Calculated properties

| Crystal | Case | Method | Remark | Result |
|---|---|---|---|---|
| amorphous SiO2 with a methylated surface, used as a model of SiOCH, having 2.8 Si-CH3 and 1.4 OH per square nanometer | reaction O-H* + SiCl4 → O-SiCl3* + HCl, at a gas pressure of 10 Pa, in a 1.45 nm² simulation cell | transition-state theory on ωB97M-V//r2SCAN+rVV10 | r2SCAN+rVV10 missed its lab check on sticking probabilities; one patch of a glass that a learned potential made; the slab may have a lower form | log10 of net reaction events per site per second at 150 °C, disregarding competing reactions -7.6; log10 of net reaction events per site per second at 250 °C, disregarding competing reactions -6.2; log10 of net reaction events per site per second at 350 °C, disregarding competing reactions -5.3; log10 of net reaction events per site per second at 450 °C, disregarding competing reactions -4.6 |
| reaction Ru(Me-amd)2(CO)2* → Ru(CH3NC(CH3)NCH2)(Me-amd)(CO)2* + H* on Ru(0001) | Me-amd: N,N'-dimethylacetamidinate | optB88-vdW//rev-vdW-DF2 | the same calculation in rev-vdW-DF2 missed its lab check | barrier height from the adsorbed reactant to the transition state 0.74 eV; saddle-point energy with respect to the gaseous reactant -2.76 eV |